Simulation summary

amorphous InGaZnO4 of low density (4.75 g/cm³), Ga atom (bonded to 4 O at 1.81 to 1.90 Å), defect-free, quenched sample 2 by r²SCAN with semicore states (remark: such values missed their lab check; a learned potential made the glass) -> quadrupole coupling C_Q of ⁷¹Ga 17.3 MHz
amorphous In-Ga-Zn-O (In:Ga:Zn = 1:3:2), Ga atom (bonded to 4 O at 1.80 to 1.89 Å) (the highest in coupling of 4 such), non-defective cell, melt-quench realization 4 by LAK on r²SCAN geometries (remark: such values missed their lab check; a learned potential made the glass) -> quadrupole coupling C_Q of ⁷¹Ga -12.1 MHz
amorphous In-Ga-Zn-O (In:Ga:Zn = 1:4:1), Ga atom (bonded to 4 O; 2.77 Å from the defect) at an O vacancy (charge +2; the missing O was bonded to 1 In and 2 Ga; nearest metals In at 2.2 Å, Ga at 2.7 Å, Ga at 2.8 Å, In at 3.3 Å and Ga at 3.5 Å) by DFT (r2SCAN) (remark: such values missed their lab check; a learned potential made the glass) -> quadrupole coupling C_Q of ⁷¹Ga 43.3 MHz, field-gradient asymmetry η 0.63
Ga₂O₃ (amorphous), Ga atom (bonded to 4 O; 3.45 Å from the defect) at an O vacancy holding one H (charge +1; as H on metal; the missing O was bonded to 3 Ga; nearest metals Ga at 1.8 Å, Ga at 1.8 Å, Ga at 2.6 Å, Ga at 3.1 Å and Ga at 3.4 Å) by DFT (r2SCAN) (remark: such values missed their lab check; a learned potential made the glass) -> quadrupole coupling C_Q of ⁷¹Ga 15.5 MHz, field-gradient asymmetry η 0.56
amorphous In-Ga-Zn-O (In:Ga:Zn = 2:2:1), Ga atom (bonded to 6 O at 1.88 to 2.16 Å), non-defective cell, melt-quench realization 5 by LAK on r²SCAN geometries (remark: such values missed their lab check; a learned potential made the glass) -> quadrupole coupling C_Q of ⁷¹Ga -25.1 MHz
a-GaZnO (Ga:Zn = 2:1), Ga atom (with a share of the trapped electrons; neighbours O at 1.90, 1.95 and 1.95 Å; nearest metal Ga at 2.50 Å; 1.09 Å from the defect) at an O vacancy holding one H (charge -1; as H on metal; the missing O was bonded to 2 Ga and 2 Zn; nearest metals Ga at 1.1 Å, Ga at 1.7 Å, Zn at 2.5 Å, Ga at 3.2 Å and Zn at 3.4 Å) by HSE06 on r²SCAN geometries (remark: such values missed their lab check; a learned potential made the glass; metals trap two of the electrons, and in HSE06 such forms are almost never as stable as charge +1; includes a lasting rearrangement of the glass) -> quadrupole coupling C_Q of ⁷¹Ga -27.0 MHz, field-gradient asymmetry η 0.61
amorphous In-Ga-Zn-O (In:Ga:Zn = 3:1:1), Ga atom (bonded to 5 O at 1.85 to 1.99 Å), non-defective cell, melt-quench realization 2 by LAK on r²SCAN geometries (remark: such values missed their lab check; a learned potential made the glass; the sign means little, as η is near 1) -> quadrupole coupling C_Q of ⁷¹Ga -14.7 MHz
a-InGaO (In:Ga = 1:5), Ga atom (bonded to 5 O at 1.85 to 2.07 Å) (the higher in coupling of 2 such), non-defective cell, melt-quench realization 1 by DFT (r2SCAN) (remark: such values missed their lab check; a learned potential made the glass) -> quadrupole coupling C_Q of ⁷¹Ga -21.6 MHz, field-gradient asymmetry η 0.19